{"compound": "the aqueous cleavage of the Si-N bond of Si(NH2)2F-NHSiH3 (a cluster model of silicon nitride) by water", "system": "no further explicit waters, etchant at 1 mol/L, associative path", "method": "r2SCAN-D4/SMD//B3LYP-D4", "remark": "this method missed its lab check; probably overstates the barrier, as another protonated group would leave first; ωB97M-V's Si-N barriers are far below those from measured etch rates", "Gibbs free energy of activation ΔG‡ at 25 °C for the greatest climb from the reactants or any previously reached minimum [kJ/mol]": 103.4, "log10 k (Eyring, per bond, k in s⁻¹, 25 °C, pure water)": -5.3}